{"formula": "monoclinic Co2SiWO7", "sg": "Cm", "xc": "mBJ", "remark": "doubtful", "directional harmonic mean hole mass ⟨1/mh*⟩⁻¹ [m_0]": 6.155}
{"formula": "rutile SnO2", "sg": "P42/mnm", "case": "at 4.5 GPa", "xc": "RPBE+U", "directional harmonic mean hole mass ⟨1/mh*⟩⁻¹ [m_0]": 1.485}
{"formula": "trigonal lanthanum yttrium aluminum oxide (La2YAl3O9)", "sg": "P-3m1", "case": "-0.8% uniaxial strain along [11-20]", "xc": "AM05", "remark": "doubtful", "directional harmonic mean hole mass ⟨1/mh*⟩⁻¹ [m_0]": 0.857}
{"formula": "trigonal scandium indium nitride (ScInN2)", "sg": "P3m1", "xc": "PBE", "directional harmonic mean hole mass ⟨1/mh*⟩⁻¹ [m_0]": 0.422, "E − E(P-3m1 ordering) [meV atom⁻¹]": 8.605}
{"formula": "β-sodium disulfide", "xc": "r²SCAN", "directional harmonic mean hole mass ⟨1/mh*⟩⁻¹ [m_0]": 1.047}
{"formula": "Ga2B2N3As", "sg": "Pmm2", "xc": "rVV10", "directional harmonic mean hole mass ⟨1/mh*⟩⁻¹ [m_0]": 1.512}
{"formula": "monoclinic Sn2SiS4", "sg": "P21/c", "xc": "r²SCAN", "remark": "doubtful", "directional harmonic mean hole mass ⟨1/mh*⟩⁻¹ [m_0]": 1.148}
{"formula": "orthorhombic SnGeSi2O8", "sg": "Cmm2", "case": "-1% biaxial strain in the (001) plane", "xc": "PBEsol", "directional harmonic mean hole mass ⟨1/mh*⟩⁻¹ [m_0]": 1.355, "E_strained − E_unstrained [meV atom⁻¹]": 2.594, "mean biaxial stress (tension positive) [GPa]": -4.314}
{"formula": "orthorhombic magnesium zinc fluoride (MgZnF4)", "sg": "Cmmm", "xc": "r²SCAN", "remark": "doubtful", "directional harmonic mean hole mass ⟨1/mh*⟩⁻¹ [m_0]": 2.119}
{"formula": "monoclinic Se5Te", "sg": "C2", "case": "-1.5% biaxial strain in the (010) plane", "xc": "PBE+D3(BJ)", "remark": "doubtful", "directional harmonic mean hole mass ⟨1/mh*⟩⁻¹ [m_0]": 0.162}
{"formula": "W3MoTe8", "sg": "P-6m2", "case": "+3% biaxial strain in the (0001) plane, other dimensions held", "xc": "LDA", "directional harmonic mean hole mass ⟨1/mh*⟩⁻¹ [m_0]": 1.063}
{"formula": "trigonal lutetium yttrium scandium oxide (Lu2YSc3O9)", "sg": "P3m1", "xc": "AM05", "directional harmonic mean hole mass ⟨1/mh*⟩⁻¹ [m_0]": 0.914}